First-principles data

Crystal; Symmetry; System; Theory; Result
AgTl3Te2(100); P21/c, monoclinic; 9.9 Å thin film; HSE06 hybrid DFT; electron affinity 3.5 eV
VIr3; Pm-3m, cubic; indium at the vanadium position (In_V), on 1 of 8 sublattice sites; HSE06 hybrid DFT; density of states within about 0.4 eV of the Fermi level 0.362 states/eV per atom